DFT results

## AlMnSi (space group P4/nmm), (1 0 0) facet, 9.5 Å thick film
optB86b-vdW results
remark: doubtful: it includes the strain energy of another functional's geometry
surface energy: 2.04 J/m2

## ZnAg4Mg5 (space group P4/mmm), (1 0 1) facet, 9.8 Å thick film
DFT-r2SCAN results
surface energy: 1.11 J/m2

## Cu2SiSSe2 (space group Cmc21), (1 0 0) facet, 11.4 Å thick film
MACE-MPA-0 (machine-learned potential) results
surface energy: 0.14 J/m2

## SnAg2Pd3 (space group Cmmm), (0 1 0) facet, 6.1 Å thick film
vdW-DF results
remark: doubtful: it includes the strain energy of another functional's geometry
surface energy: 1.02 J/m2

## Mo3TaTi2 (space group P3m1), (11-20) facet, 9.1 Å thick film
DFT-HSE06 results
remark: doubtful: it includes the strain energy of another functional's geometry
surface energy: 2.59 J/m2

## HgCd4Se2Te3 (space group R3m), (0 1 0) facet, 6.7 Å thick film
SG4 results
remark: doubtful: it includes the strain energy of another functional's geometry
surface energy: 0.24 J/m2

## In3Ga2Sn2 (space group C2/m), (100) surface, 5.1 Å film
DFT-HSE06 results
remark: doubtful: it includes the strain energy of another functional's geometry
surface energy: 0.39 J/m2

## SrZnO2 (space group Pnma), (100) surface, 11.6 Å film
BEEF-vdW results
remark: doubtful: it includes the strain energy of another functional's geometry
surface energy: 1.12 J/m2

## Zn2Au2Sr (space group P4/nmm), (1 0 0) facet, 9.0 Å thick film
DFT (LDA) results
remark: doubtful: it includes the strain energy of another functional's geometry
surface energy: 1.20 J/m2

## CuGePSe (space group R3m), (11-20) facet, 9.6 Å thick film
DFT-HSE06 results
remark: doubtful: it includes the strain energy of another functional's geometry
surface energy: 0.49 J/m2

## Ni3Ba (space group P63/mmc), (11-20) facet, 10.2 Å thick film
DFT-r2SCAN results
surface energy: 1.23 J/m2

## HgCsFCl2 (space group P21/m), (0 1 0) facet, 11.2 Å thick film
DFT-r2SCAN results
surface energy: 0.17 J/m2